{"formula": "orthorhombic CaGa", "sg": "Cmcm, #63", "xc": "r²SCAN", "density [g/cc]": 3.55, "energy relative to competing phases [meV atom⁻¹]": -3, "crystal binding energy relative to isolated atoms [eV/atom]": 3.01, "Fermi-level density of states [per eV per atom]": 0.45}
{"formula": "orthorhombic Cs2P3", "sg": "Fmmm, #69", "xc": "r²SCAN", "density [g/cc]": 3.28, "energy relative to competing phases [meV atom⁻¹]": -65, "crystal binding energy relative to isolated atoms [eV/atom]": 2.92}
{"formula": "orthorhombic HoCoAl2", "sg": "Cmcm, #63", "xc": "r²SCAN", "formation energy per atom [eV/atom]": -0.5}
{"formula": "tetragonal Na2NiH5", "sg": "P4/mmm, #123", "case": "compare: elements", "xc": "BEEF-vdW", "E_f (BEEF-vdW) [eV/atom]": -0.123, "standard deviation σ_BEEF of the formation energy E_f [eV/atom]": 0.103}
{"formula": "monoclinic CsSc2Cl7", "sg": "P21/m, #11", "xc": "r²SCAN+rVV10", "rigidity modulus [GPa]": 9, "E [GPa]": 22}
{"formula": "tetragonal Pb5ZrTi4O15", "sg": "P4, #75", "xc": "r²SCAN+rVV10", "bulk modulus K [GPa]": 106}
{"formula": "monoclinic K2Zn3F8", "sg": "C2/m, #12", "xc": "r²SCAN", "rigidity modulus [GPa]": 15, "E [GPa]": 42}
{"formula": "tetragonal CrNi4", "sg": "I4/m, #87", "xc": "r²SCAN", "maximum local magnetic moment [Bohr magnetons]": 2.36, "saturation magnetization [T]": 0.00, "absolute value of the spin polarization at EF [%]": 0.00, "min(E_non-FM) − EFM [meV per magnetic atom]": -108}